hybrid DFT (HSE06) gives Sc on Hf's site next to Zr on Hf's site in HfO2 [Pca21] (charge 0, spin 1/2, about C1 symmetry, nucleus: Hf with 7 O at 2.03 to 2.24 Å, 2.24 Å from the atom with the most spin) (remark: the electron may be partly the host's own; the isotropic part lacks core polarization) an isotropic ¹⁷⁷Hf hyperfine coupling a of -15.6 MHz and an axial ¹⁷⁷Hf hyperfine coupling b (A∥ = a + 2b) of 0.33 MHz.